Calculated properties

ωB97M-V//r2SCAN+rVV10 gives the reaction MgCl2(N2H4)* + N2H4(g) → MgCl2(N2H4)2* at a top Mg atom (originally bonded to 5 O) on clean (100) surface of MgO (surface area of 1.41 nm² per cell) (remark: not checked against measurements; a state may be metastable) a ΔE$_{uptake}$ of the ligand of -1.20 eV.

DD-PBE0 on HSE06 geometries predicts that a H interstitial defect paired with Hf replacing Al in alpha-Al$_{2}$O$_{3}$ [R-3c] (charge +1, spin 1/2, about C1 symmetry, nucleus: Al with 6 O at 1.89 to 1.93 Å and 1 H at 1.93 Å, 1.93 Å from the atom with the most spin) (remark: this charge is never the stable one; the isotropic part lacks core polarization) has an a$_{iso}$(²⁷Al) of -19.2 MHz and a ²⁷Al anisotropic hyperfine constant b (A∥ = a + 2b) of 0.79 MHz.

HSE06 gives Sc replacing Hf paired with F replacing O in ferroelectric orthorhombic HfO$_{2}$ (charge +1, spin 1/2, on the O site with 3 Hf at a mean 2.10 Å, about C1 symmetry, nucleus: F with 1 Sc at 2.15 Å, 2 Hf at 2.24 to 2.26 Å and 1 O at 2.47 Å, part of the defect, 2.96 Å from the atom with the most spin) (remark: a lower, rearranged state exists; the electron may be partly the host's own; in a test radical the isotropic part was over 25% off the all-electron value) a smallest-magnitude ¹⁹F HFC tensor principal component of 1.45 MHz, a principal fluorine-19 hyperfine coupling of intermediate magnitude of -3.81 MHz, a principal value of A(¹⁹F) with the largest magnitude of -4.70 MHz and a core-polarisation correction to a$_{iso}$(¹⁹F) of 0.22 MHz.

r2SCAN molecular dynamics predicts that the recoil ejection of Ni from the surface of bare NiSi(010), in the setting Pnma, whose b is the shortest axis (Ni launched straight out along the surface normal, E$_{recoil}$ = 7.637 eV, 3×Ni-Ni + 4×Ni-Si bonds, 0.03 Å under the highest atom, A = 1.13 nm², T = 0 K, one run) has a surface-normal KE of Ni (t = 109.9 fs) of 0.93 eV, a surface-normal KE of Ni (t = 141.7 fs) of 0.54 eV and a surface-normal KE of Ni (t = 185.42 fs) of 0.25 eV.

RPBE on rescaled r2SCAN geometries gives a single O atom inserted into amorphous Ru$_{50}$Ti$_{50}$ (averaged over cells, excluding ZPE) (remark: not checked against measurements; a learned potential made the glass) an E$_{sol}$ (most stable site, per atom, vs. triplet O$_{2}$ gas) of -3.69 eV.

r2SCAN gives Al on Si's site next to interstitial F in α-quartz SiO2 [P3221] (charge -1, C1 symmetry, atom: the defect's F, with 1 Si and 1 O as neighbours) an on-site force constant along the stiffest axis (all other atoms fixed) of 17.3 eV/Å², a middle eigenvalue of the on-site force-constant matrix with all other atoms held fixed of 7.74 eV/Å² and an on-site force constant along the softest direction (all other atoms fixed) of 3.57 eV/Å².

rev-vdW-DF2 gives GaMe3 adsorbed on bare WC(0001), ending in W (coverage 1.14 per nm², reacted: split into GaC2H4 (on W), CH3 (on W) and 2 × H (on W), 1 Ga-C and 2 C-H bonds opened) (remark: the same calculation in r2SCAN+rVV10 missed its lab check; other products may be lower) an energy change on reactive adsorption of the gas-phase molecule (negative if exothermic) of -4.07 eV.

DD-r2SCAN predicts that an O interstitial defect paired with Be replacing Si in 4H-SiC (minimum-energy configuration at every charge state) (remark: not checked against measurements) has a V$_{rel}$ (q = -2, E$_{F}$ = VBM) of 7.9 Å^3, a relaxation volume for q = -2, E$_{F}$ at the CBM of 6.9 Å^3, a formation energy shift per percent of tensile biaxial (001) strain, q = -2, at E$_{F}$ = E$_{V}$ of -23 meV/%, a minimum ∂E$_{form}$/∂ε over orientations, uniaxial tension along [100] with lateral relaxation, charge state -2, Fermi level at E$_{v}$ of -27 meV/% and a formation energy change per unit tensile strain under [100] uniaxial stress, highest value over orientations, q = -2, E$_{F}$ at the valence band maximum of 25 meV/%.

PBEsol (partly with r2SCAN force constants) + T-matrix and Boltzmann transport gives W on In's site in wurtzite InN [P63mc] (charge +3, no free-carrier scattering, averaged over directions) (remark: the same calculation in r2SCAN missed its lab check on dopants that give free carriers; the defect's scattering is probably a little low; from a small supercell, whose images affect the defect strongly; the host's gap nearly or wholly closes in this functional) a lattice thermal conductivity κ$_{L}$ (300 K, 1e17 defects/cm³) of 112 W/(m K), a lattice component of the thermal conductivity at 300 K with 1 × 10¹⁸ defects per cm³ of 109 W/(m K), a κ$_{lat}$(300 K) at a defect concentration of 1×10¹⁹ cm⁻³ of 90.2 W/(m K), a κ$_{ph}$ (T = 300 K, N$_{def}$ = 1 × 10²⁰ cm⁻³) of 48.9 W/(m K) and a lattice thermal conductivity at 300 K for a defect concentration of 1 × 10²¹ cm⁻³ of 17.8 W/(m K).

r2SCAN-D4//ωB97X-D3(BJ) gives NiCl$_{2}$(g) + CH$_{3}$C(O)OH(g) → Ni(CH$_{3}$C(O)O)Cl(g) + HCl(g) (remark: the same calculation in ωB97M-V missed its lab check on transition metals' reaction enthalpies) a heat of reaction ΔH at 298 K of -2.5 kJ/mol.

CCSD(T)//ωB97X-D3(BJ) predicts that the protonolysis reaction SiF$_{4}$(g) + CH$_{3}$C(O)OH(g) → SiF$_{3}$OC(CH$_{3}$)(O)(g) + HF(g) (remark: the same calculation in ωB97M-V missed its lab check on activation energies; the saddle lies below the separated products; part of the path wasn't followed, so the barrier may be higher) has an activation enthalpy at 298 K relative to the separated reactants on the singlet surface of 46.1 kJ/mol.

RPBE at r2SCAN's lattice predicts that P replacing Al in AlN (charge +2, C3v symmetry, atom: the defect's P, with 4 N as neighbours) has a largest wavenumber from the one-atom partial Hessian (rest of the lattice frozen) of 583 cm⁻¹.

ωB97M-V/SMD//B3LYP-D4 gives the aqueous cleavage of the Ge-Si bond of GeH2(OH)-SiH3 (a cluster model of SiGe) by F⁻ with NH4⁺ (3 further explicit waters, etchant at 1 mol/L, its parts already together, associative path) (remark: this method missed its lab check; the change with temperature is unreliable; ωB97M-V's barriers for Ge and SiGe are far above those from measured etch rates) an effective activation Gibbs energy at 80 °C (maximum rise above the lowest preceding minimum, reactants included) of 144.8 kJ/mol and a log10(k$_{Eyring}$/s⁻¹) per bond at 80 °C with 1 mol/L pre-associated etchant of -8.5.

rev-vdW-DF2//r2SCAN+rVV10 predicts that the reaction Zr(py)2* + 4 F* → Zr vacancy + ZrF4(py)2(g) (py = pyridine) at a top Zr atom (originally bonded to 6 F) on amorphous form of ZrF$_{4}$ (surface area of 1.39 nm² per cell) (remark: not checked against measurements; one site of one small amorphous model) has an E$_{des}$ of the etch product of 3.24 eV.

r2SCAN predicts that a Ga atom (bonded to 4 O; 3.57 Å from the defect) at an O vacancy with one H 3.5 Å away (charge -1; as H on metal; the missing O was bonded to 1 In, 1 Ga and 1 Zn; the metals nearest to the vacant site are Zn at 1.7 Å, In at 1.9 Å, In at 2.4 Å, Zn at 3.3 Å and In at 3.4 Å) in amorphous In-Ga-Zn oxide (In:Ga:Zn = 2:1:2) (remark: such values missed their lab check; a learned potential made the glass; it may ionize in a larger cell; metals trap two of the electrons, and in HSE06 such forms are almost never as stable as charge +1) has a ⁷¹Ga quadrupolar coupling constant C_Q of -6.2 MHz and an electric field gradient asymmetry parameter of 0.33.

RPBE ΔSCF on r2SCAN+rVV10 geometries predicts that an F atom (in C4F4; bonded to C; F-C 1.37 Å; one of 2 alike) of reacted hexafluorobutadiene (split into 2 × F (on Al) and C4F4 (on Al and Ni)) on bare NiAl(110) (coverage 1.08 per nm²) (remark: not checked against measurements; other products may be lower) has a core-level F 1s binding-energy shift (relative to F bonded to C in gaseous C4F6, a weighted mean over 6 such atoms, after adding the adsorbate-free surface's work function) of -3.81 eV.

HISS predicts that Au on Si's site next to N on Si's site in diamond cubic Si [Fd-3m] (net spin 1 μB at charge +1 and 2 μB at charge 0) (remark: the spin is unsure; such values missed their lab check) has a Franck–Condon energy E$_{FC}$ in final charge state +1, from the ground-state geometry of initial charge state 0 of 0.14 eV, a S (q = +1, from the q = 0 geometry) of 7.1, an effective vibrational energy ħΩ of the charge +1 state along the +1/0 configuration coordinate of 19 meV, a Franck–Condon energy E$_{FC}$ in final charge state 0, from the ground-state geometry of initial charge state +1 of 0.14 eV, a S (q = 0, from the q = +1 geometry) of 7.1 and an effective vibrational energy ħΩ of the charge 0 state along the +1/0 configuration coordinate of 19 meV.

optB88-vdW//rev-vdW-DF2 gives the reaction Ir(EtCp)(chd)* → Ir(chd)* + (EtCp)* on Ir(111) precovered with 3.7 NH per nm² (1.61 nm² cell, chd: 1,3-cyclohexadiene) (remark: the same calculation in rev-vdW-DF2 missed its lab check on clean surfaces' barriers; the layer has a lower arrangement that the search missed; the search may have missed a lower arrangement of the layer; DFT didn't follow the whole path; the saddle is mainly another motion than the bond's breaking) a transition-state energy relative to the adsorbed reactant of 1.26 eV.

rev-vdW-DF2 gives Ta at the coincidence interface between Cu(111) and bilayer graphene (0.66 nm² per solute atom, 12:13 coincidence of surface unit cells, 16.1° in-plane rotation, strain in graphene of -1.5% and -1.5%) (remark: the same calculation in r2SCAN missed its lab check; an idealized interface, with no sites tried inside the graphene) a Rice-Wang strengthening potency per solute atom for solute remaining on graphene after fracture (negative for an embrittler) of 5.45 eV.

ωB97M-V/SMD//B3LYP-D4 predicts that the aqueous cleavage of the Ti-N bond of TiF3-NHTi(OH)3 (a cluster model of the oxidised surface of a nitride of Ti) by acid hydrolysis with H3O⁺ (3 further explicit waters, etchant at 1 mol/L, hydrolysis) (remark: this method missed its lab check; the change with temperature is unreliable; the metal has fewer neighbors than in many solids, so may react far more easily than its film; the metal may hold too few waters; ωB97M-V's barriers on metals are below measured ones; forms with a further bridge, which can be much lower, were left out) has an effective activation Gibbs energy at 80 °C (maximum rise above the lowest preceding minimum, reactants included) of 40.5 kJ/mol, a log10 of the per-bond transition state theory rate in s⁻¹ at 80 °C in 1 M etchant of 6.9, an effective activation Gibbs energy at 160 °C (maximum rise above the lowest preceding minimum, reactants included) of 41.1 kJ/mol and a log10 of the per-bond transition state theory rate in s⁻¹ at 160 °C in 1 M etchant of 8.0.

DD-RSH-CAM predicts that P replacing Ta in ferroelectric LiTaO$_{3}$ has a P–O nearest-neighbour bond length for charge -2 of 1.61 Å and a displacement of P from the lattice site in charge state -2 of 0.53 Å.

LAK on r2SCAN geometries predicts that MgZnO2 (Pmc21) with F on 3.12% of the O sites (1.3×10²¹ cm⁻³) (ordered alloy, periodic array of neutral dopants, site beside 2 Mg and 2 Zn, at the undoped r2SCAN lattice, site symmetry m, no spin-orbit coupling) (remark: not checked against measurements; another form is close in energy, and other methods may prefer it) has a Fermi level position above the CBM of 1.053 eV.

r2SCAN+rVV10//rev-vdW-DF2 gives the reaction Si3H8* + Br* → SiH3SiH2SiH2* + HBr* on Si-terminated tetragonal WSi2(112) precovered with 6.4 Br per nm² (1.24 nm² cell) (remark: the same calculation in rev-vdW-DF2 missed its lab check on clean surfaces' barriers; the surface itself rearranges; the layer rearranges into a higher form than its reference, and a lower one may exist; the layer has a lower arrangement that the search missed; the barrier may be too high, as the path starts above the reactants' lowest state) an E$_{act}$ vs. separately adsorbed reactants of 2.49 eV.

HSE06 gives Zr replacing Ga paired with N replacing O in beta-Ga$_{2}$O$_{3}$ [C2/m] (minimum-energy configuration at every charge state) (remark: the pair may not be bound; the supercell may bias an open shell's anisotropy; its two charges lie on unlike sites or axes; not checked against measurements) a defect level E(+1/0) − E$_{v}$, hydrostatic strain with ΔV/V₀ = -1.5% of 1.706 eV, a defect level E(+1/0) − E$_{v}$, hydrostatic strain with ΔV/V₀ = +1.5% of 1.690 eV, a (+1/0) charge transition level above the VBM at -2% biaxial strain in the (001) plane of 1.634 eV, a (+1/0) charge transition level above the VBM at +2% biaxial strain in the (001) plane of 1.675 eV, an ε(+1/0) − E$_{VBM}$ under [100] uniaxial stress at -1% strain of 1.686 eV and an ε(+1/0) − E$_{VBM}$ under [100] uniaxial stress at +1% strain of 1.707 eV.

r2SCAN gives an O atom (bonded to 4 In; 3.82 Å from the defect) at interstitial H (charge -1; as a hydroxyl; nearest metals In at 2.6 Å, In at 2.7 Å, In at 2.7 Å, In at 2.7 Å and In at 2.9 Å) in amorphous-phase In$_{2}$O$_{3}$ (remark: not checked against measurements; a learned potential made the glass; it may ionize in a larger cell; metals trap two of the electrons, and in HSE06 such forms are almost never as stable as charge +1; without the cell's charged background, about 0.2 eV higher per unit of positive charge; with the core hole its sign may differ) an initial-state chemical shift of the O 1s binding energy from its mean in the defect-free film of -0.18 eV and an initial-state ΔBE(O 1s) vs. the same atom without the defect of 0.10 eV.

ωB97M-V/SMD//B3LYP-D4 with 12 explicit outer waters and a learned potential's vibrations gives the aqueous conversion of [Ru(C3H2O4)2(H2O)2]²⁻ (octahedral, singlet, ligand bound by 4 carboxyl O) to [Ru(C3H2O4)2(H2O)3]²⁻ (octahedral, singlet, ligand bound by 3 carboxyl O) (balanced by liquid water; ligand, in any protonation state: malonate) (remark: not checked against measurements; unsure by about 10 kJ/mol) a standard Gibbs energy change (ΔG°, 25 °C) of 9.0 kJ/mol.

r2SCAN+rVV10 predicts that a C atom (bonded to 3 H and N; C-N 1.50 Å) of intact adsorbed Ta(NMe2)5 on bare β-Si3N4(0001) (coverage 0.67 per nm²) (remark: the surface is metastable, as it has a lower form; at best metastable, as a reacted form is lower) has a d$_{min}$(C–H) of 1.07 Å, a maximum bond distance r$_{max}$(C–H) of 1.09 Å and a vertical offset Δz from the highest non-H atom of the pre-adsorption surface of 1.7 Å.

PBEsol predicts that fluorine segregated at the Ir(111)∥N-terminated wz-AlN(000-1) coincidence interface (1 solute per 0.77 nm², 4:3 surface unit cell match, twist angle 30°, AlN strain 1% and 1%) (remark: the same calculation in r2SCAN missed its lab check; an idealized interface, with no sites tried inside the AlN; a lower, rearranged form isn't counted; a lower, rearranged form on a fracture surface isn't counted; the fracture surfaces are metastable; includes a transfer of charge that parted faces wouldn't have) has a change in ideal work of separation per segregant atom, Rice-Wang thermodynamic model, segregant on the AlN fracture surface (negative if embrittling) of -0.77 eV.

HSE06 gives interstitial oxygen near the interface between amorphous SiO$_{2}$ and the underlying amorphous InGaZnO$_{4}$ (1.2 Å into the amorphous InGaZnO4 from interface 1, bonded to 1 In + 1 O at charge +2, bonded to 2 Ga + 1 In at charge -2) (remark: one site in one model; the defect moves or rebonds away from this site; this method missed its lab check) a (+1/0) charge transition level above the a-InGaZnO$_{4}$ VBM of 1.26 eV, a (+1/0) charge transition level below the CBM of amorphous InGaZnO$_{4}$ of 1.36 eV, a (+1/0) charge transition level above the a-SiO$_{2}$ VBM of 1.64 eV and a (+1/0) charge transition level below the CBM of amorphous SiO$_{2}$ of 5.84 eV.

rev-vdW-DF2 predicts that CH$_{3}$CH$_{2}$OH* dissociating into CH$_{3}$CH$_{2}$O* and H* on Mo (110) precovered with 1.1 methylbenzene per square nanometre (in-plane cell area 1.75 nm²) (remark: this method missed its lab check on clean surfaces' barriers; any barrier to entering the layer is left out) has a saddle-point energy with respect to the gaseous reactant of -0.63 eV.

RPBE ΔSCF on r2SCAN+rVV10 geometries gives a surface Ta atom (bonded to 10 Ta, and to 2 F of the adsorbate; level with the adsorbate-free surface's top heavy atom) beside reacted ClF3 (split into Cl (on Ta) and 3 × F (on Ta)) on clean (110) surface of tantalum (coverage 0.81 × 10¹⁴ cm⁻²) (remark: its lab check passed, but had no case like this; other products may be lower) an E$_{B}$(Ta 4f7/2) (E$_{F}$ = 0, calibrated to one experimental line) of 22.38 eV and a Ta 4f7/2 CLS relative to the substrate component of 0.82 eV.

ωB97M-V//ωB97X-D3(BJ) predicts that the reactant complex of the gas-phase oxidative addition Ru(tmm)(CO)2 + PH3 → RuH(PH2)(tmm)(CO)2 (singlet; tmm: trimethylenemethane) (remark: not checked against measurements) has a relative enthalpy ΔH at 298 K (isolated reactants taken as zero) of -164.3 kJ/mol.